Calculated properties

Q: What does LAK with a full core hole on r2SCAN geometries give for an O atom (neighbours Ga at 1.92 Å (which has 5 O), Zn at 1.92 Å (3 O), Zn at 1.97 Å (4 O); 3.32 Å from the defect) at an O vacancy (charge 0; the missing O was bonded to 1 In, 1 Ga and 2 Zn; nearest metals Ga at 1.8 Å, In at 2.3 Å, Zn at 2.5 Å, Zn at 2.5 Å and Zn at 3.2 Å) in InGaZnO4 in the amorphous state (broadening = 1 eV, energy calibrated to expt. ZnO peak) (remark: such values missed their lab check; a learned potential made the glass)?
A: The onset of the O K-edge absorption (where the cross-section reaches 0.25 Mb) is 531.77 eV, the centroid of the O K-edge absorption (over 528 to 548 eV) is 538.36 eV, the peak energy of the O K-edge absorption (1st of 2 peaks) is 533.6 eV and the peak energy of the O K-edge absorption (2nd of 2 peaks) is 540.6 eV.